Computed values

[DFT (r2SCAN)] Bi-substituted Si₃Ge (P-4m2, 1.56% of Ge atoms replaced, dopant density 1.9×10²⁰ cm⁻³), periodically doped ordered alloy, neutral impurities, r2SCAN cell parameters from before doping, excluding SOC (remark: the same calculation in HSE06 missed its lab check): optical effective mass of the undoped host in the rigid-band approximation at the same electron concentration = 0.450 m_0, unscreened intraband plasma energy ħω_p of the dopant-free host with the Fermi level rigidly shifted to the same electron density = 0.759 eV